{"formula": "ordered Hf0.5Zr0.5O2", "sg": "P-1", "case": "Br incorporated on the O sublattice (Br_O), ordered alloy, Wyckoff position 2i with 1 Hf, 2 Zr and 1 O neighbors at an average distance of 2.20 Å", "xc": "r2SCAN meta-GGA", "Bader charge on Br for defect charge state q = +3 [e]": 0.19}
{"formula": "Ti at the Σ19 (331)[1-10] symmetric tilt grain boundary in fcc Cu", "case": "solute in place of Cu, solute density per area 0.9 nm⁻²", "xc": "r2SCAN meta-GGA", "shortest Ti-Cu contact [Å]": 2.56, "Bader charge of the Ti solute [e]": 1.41, "additional expansion perpendicular to the boundary plane vs. the clean boundary [Å]": 0.02}
{"formula": "non-crystalline In–Ga–Zn oxide with [In]:[Ga]:[Zn] = 1:3:2", "case": "Ga atom (bonded to 4 O; 3.96 Å from the defect) at an O vacancy (charge +2; the missing O was bonded to 1 In and 2 Ga; nearest metals Ga at 2.4 Å, In at 2.5 Å, Ga at 2.5 Å, Zn at 2.9 Å and Zn at 3.3 Å)", "xc": "r2SCAN meta-GGA", "remark": "such values missed their lab check; a learned potential made the glass; the sign means little, as η is near 1", "⁷¹Ga NMR quadrupolar coupling parameter C_Q [MHz]": -20.0, "quadrupolar asymmetry": 0.96}
{"formula": "Cu on Si's site near the interface of pseudomorphic Si0.75Ge0.25 on Si(001)", "case": "d = 2.0 Å into Si from interface 1, 4 bonded Si neighbours", "xc": "HSE06 hybrid DFT", "remark": "one site in one model", "net spin moment, q = 0 [μB]": 1, "d_min of the Cu atom (bond to Si, q = 0) [Å]": 2.311, "net atomic charge on the Cu atom from IAO population analysis, charge state 0 [e]": 0.65, "Hirshfeld spin moment of the Si atom carrying the most spin, charge state 0 [μB]": 0.19}
{"formula": "diamond-cubic Ge", "case": "vacancy–Sb complex (V_Ge–Sb_Ge), at the measured lattice, charge 0, spin 1/2, about Cs symmetry, nucleus: Ge with 4 Ge at 2.45 to 2.49 Å, 5.98 Å from the atom with the most spin, mean of 2 alike", "xc": "PBEsol on HSE06 geometries", "remark": "another electronic state than HSE06's; the isotropic part lacks core polarization", "a_iso(⁷³Ge) [MHz]": -1.66, "b(⁷³Ge) (hyperfine tensor with A∥ = a + 2b) [MHz]": 0.12}
{"formula": "V_O close to the interface of SiO2 with unstrained Si0.25Ge0.75(001)", "case": "1.4 Å into the amorphous SiO2 from interface 1, total charge 0, reaction: Si-Si + H2 → Si-H + H-Si", "xc": "r2SCAN meta-GGA", "remark": "one path at one site in one model; not checked against measurements", "ETS relative to neutral site + H2(g) [eV]": 2.58}
{"formula": "indium gallium zinc oxide (InGaZnO4)", "sg": "P2/m", "case": "vacancy–Al complex (V_Ga–Al_Ga), C1-symmetry configuration with q = -3, row-wise Ga–Zn order", "xc": "HSE06 at r2SCAN's lattice", "average distance between the defect Al atom and 2 neighboring O atoms [Å]": 1.773}
{"formula": "clean GaAs (110)", "case": "reaction Ga(CH3)3(g) → Ga(CH3)2* + CH3* (dissociative adsorption; Ga(CH3)2 goes to the Sb atom and CH3 to the Ga atom) at two bonded surface atoms (bare Ga and bare Sb), A = 1.35 nm² per surface cell", "xc": "ωB97M-V//r2SCAN+rVV10", "remark": "r2SCAN+rVV10 missed its lab check on barriers", "Ea from the adsorbed state [eV]": 0.23, "relative energy of the transition state (zero = separated reactants) [eV]": -0.63, "Ea,rev [eV]": 0.65, "overall barrier height, largest energy difference between any state and a later, higher one [eV]": 0.23}
{"formula": "intermetallic OsAl", "sg": "Pm-3m", "case": "vacancy-mediated Sc diffusion, initial configuration Sc on Os site plus V(Os), ground-state pair has Sc shifted to the Al site", "xc": "optB86b-vdW on r2SCAN geometries", "remark": "the same calculation in r2SCAN missed its lab check; an upper bound", "Q at fixed vacancy concentration [eV]": 2.62}
{"formula": "aqueous-phase scission of the silicon–germanium bond in Si(GeH3)(OH)2-GeH3 (a molecular model for SiGe) by the F⁻ ion", "case": "no further explicit waters, etchant at 1 mol/L, associative path", "xc": "ωB97M-V/SMD//B3LYP-D4", "remark": "this method missed its lab check; the change with temperature is unreliable; with so few waters the barrier may be far off; ωB97M-V's barriers for Ge and SiGe are far above those from measured etch rates", "largest free energy barrier at 80 °C measured from the reactants or any preceding minimum [kJ/mol]": 18.4, "decadic logarithm of the Eyring–Polanyi rate per bond in s⁻¹ at 80 °C with etchant at 1 mol dm⁻³": 10.2}
{"formula": "perovskite-type PbTiO3 in which zirconium replaces 4 of the titanium atoms in 8 formula units", "case": "stress-free SQS, single configuration, sp. gr. Cc, pseudocubic c ≥ b ≥ a", "xc": "DFT (PBEsol)", "remark": "the same calculation in PBEsol on the r2SCAN+rVV10 structure missed its lab check", "high-frequency dielectric constant along a": 6.82, "optical dielectric constant along the b axis": 6.71, "high-frequency dielectric constant along c": 6.71}
{"formula": "amorphous In-Ga oxide (In:Ga = 3:1)", "case": "O atom (bonded to 3 In; 2.43 Å from the defect) at an O vacancy with one H 2.6 Å away (charge -1; as H on metal; the missing O was bonded to 3 In; the metals nearest to the vacant site are In at 1.6 Å, In at 2.2 Å, In at 2.5 Å, In at 2.8 Å and Ga at 3.0 Å)", "xc": "LAK on r2SCAN geometries", "remark": "such values missed their lab check; a learned potential made the glass; it may ionize in a larger cell; metals trap two of the electrons, and in HSE06 such forms are almost never as stable as charge +1", "C_Q (e²qQ/h) of ¹⁷O [MHz]": 5.49}